First-principles data

According to LAK, scandium bismuth sulfide (ScBiS) (P4/nmm) (remark: doubtful: it includes the strain energy of another functional's geometry) has a formation energy per atom of -0.89 eV/atom.